formula & space group & system & functional & result \\
\hline
HfSiO4 & I41/amd & La on Hf's site next to Si on Hf's site & PBE0 & acceptor ionization energy (0/1−) 1.46 eV; (1−/2−) level relative to the valence band maximum 5.82 eV; (2−/3−) level relative to the valence band maximum 6.23 eV \\
hexagonal La2O3 & P-3m1 & N on O's site & r²SCAN & metastable (1+/0) level relative to the valence band maximum 0.86 eV \\